DFT results

TM gives rhombohedral Hf1 O6 Sc2 Sr1 (space group R-3, no. 148) a ΔEf of -3.46 eV atom⁻¹. r2SCAN meta-GGA gives trigonal C3 Hf1 V1 W1 (space group P-3m1, no. 164) a ΔEf of -0.50 eV atom⁻¹. HSE06 hybrid DFT gives orthorhombic Ga4 Hf1 Pt2 Zr1 (space group Amm2, no. 38) a ΔEf of -0.89 eV atom⁻¹. AM05 gives tetragonal Ag1 Mg3 Ru2 (space group P4/mmm, no. 123) a ΔEf of 0.15 eV atom⁻¹. BEEF-vdW gives CaMg3Au4 (space group P4/mmm) a ΔEf of -0.61 eV atom⁻¹. PBEsol+D3 predicts that tetragonal Ba2 K1 O1 Sb1 (space group P4/mmm, no. 123) (remark: doubtful: it includes the strain energy of another functional's geometry) has a ΔEf of -1.69 eV atom⁻¹. r2SCAN meta-GGA gives tetragonal Al1 Ba1 Ga2 Mg4 (space group P4/mmm, no. 123) a ΔEf of -0.21 eV atom⁻¹. r2SCAN+SOC gives rhombohedral Cs1 I6 Tl2 Y1 (space group R3, no. 146) a ΔEf of -1.41 eV atom⁻¹. WC predicts that orthorhombic Hg3 Mg1 Se1 Te3 (space group Amm2, no. 38) (remark: doubtful: it includes the strain energy of another functional's geometry) has a ΔEf of -0.33 eV atom⁻¹. DFT (PBEsol) predicts that NiCu4Al5 (space group P4/mmm) has a ΔEf of -0.29 eV atom⁻¹. r2SCAN+SOC predicts that monoclinic Ge2 Mo1 Ti2 (space group C2/m, no. 12) has a ΔEf of -0.21 eV atom⁻¹. SevenNet-0 (machine-learned potential) gives Sc4N2SbTe (space group P-6m2) a ΔEf of -1.39 eV atom⁻¹. r2SCAN meta-GGA predicts that tetragonal Li3TaO4 (lithium orthotantalate) (space group I-42m, no. 121) has a ΔEf of -2.64 eV atom⁻¹. MACE-MPA-0 (machine-learned potential) gives tetragonal Ag1 Ni2 Si1 (space group I4/mcm, no. 140) a ΔEf of -0.08 eV atom⁻¹. HSE06 hybrid DFT gives hexagonal Au1 Ti1 Zn4 (space group P6/mmm, no. 191) (remark: doubtful: it includes the strain energy of another functional's geometry) a ΔEf of -0.18 eV atom⁻¹. RPA@r2SCAN predicts that cubic Mg1 Si1 Zn1 (space group F-43m, no. 216) has a ΔEf of 0.05 eV atom⁻¹. HSE06 hybrid DFT gives hexagonal Ag3 B1 Ca1 (space group P-6m2, no. 187) (remark: doubtful: it includes the strain energy of another functional's geometry) a ΔEf of 0.36 eV atom⁻¹. r2SCAN meta-GGA predicts that K4InI5 (space group I4/m) has a ΔEf of -1.58 eV atom⁻¹. r2SCAN+SOC predicts that rhombohedral Cd3 Mg4 S6 Se1 (space group R3m, no. 160) (remark: doubtful: it includes the strain energy of another functional's geometry) has a ΔEf of -1.27 eV atom⁻¹. DFT (PBEsol) gives Hf2SiO (space group P63/mmc) a ΔEf of -1.43 eV atom⁻¹. HSE06 hybrid DFT gives orthorhombic Ge1 Si2 V1 W2 (space group Cmmm, no. 65) (remark: doubtful: it includes the strain energy of another functional's geometry) a ΔEf of 0.16 eV atom⁻¹. r2SCAN+rVV10 predicts that monoclinic Fe1 P1 Te1 (space group P21/c, no. 14) has a ΔEf of -0.26 eV atom⁻¹. SevenNet-0 (machine-learned potential) predicts that rhombohedral Ba1 Mg2 O8 P2 (space group R-3, no. 148) has a ΔEf of -2.77 eV atom⁻¹. DFT (PBEsol) predicts that Mg3Sc6HfTi2 (space group Cmmm) (remark: doubtful: it relaxed to a cell whose proportions differ from the given one's by over 8%) has a ΔEf of 0.00 eV atom⁻¹.